DFT results

crystal; symmetry; theory; result
Ti3SnO; Cmcm, orthorhombic; r2SCAN+DMFT at 600 K with a fixed double counting, paramagnetic; "paramagnetic DMFT band gap 0.0 eV; ratio of the DMFT effective mass to the band mass 1.25; electronic specific heat coefficient γ per formula unit from dynamical mean-field theory 9.9 mJ/(mol K²); instantaneous local moment (DFT+DMFT) 1.61 Bohr magnetons; long-time μ_loc (DMFT) 0.16 Bohr magnetons"
half-Heusler MnNiSb; -; r2SCAN+DMFT at 600 K with a fixed double counting; magnetic-ion contribution to the states at the poorer edge of the DMFT gap (0 if there is no gap or a wide band sets it) 0.00 %